Computed values

Compound	Space group	Case	Method	Result
rhombohedral SrSiB₂O₆	R3̄, no. 148	(101̄4) slab	band alignment in G0W0 (on r2SCAN's bands)	G₀W₀ ionization energy (IE) of the lowest-energy facet 9.22 eV; G0W0 electron affinity of the most stable surface 0.17 eV
trigonal La₄O	P3m1, no. 156	face: (0 0 1)	r2SCAN, with faces that a learned potential relaxed and DFT didn't	formation energy of a 5 nm nanoparticle from MLIP-relaxed slabs (no DFT relaxation) -0.974 eV/atom
triclinic Hg₈Mg₂SeS₉	P1, no. 1	-	DD-RSH-CAM with spin-orbit coupling	calculated band gap 2.27 eV
hexagonal Nb₄Ta₃C₇	P6₃/m, no. 176	-	r2SCAN meta-GGA	density ρ 10.61 g/cm3; energy above the convex hull of competing phases 3 meV per atom; cohesive energy per atom 8.03 eV/atom; N(EF) 0.18 per eV per atom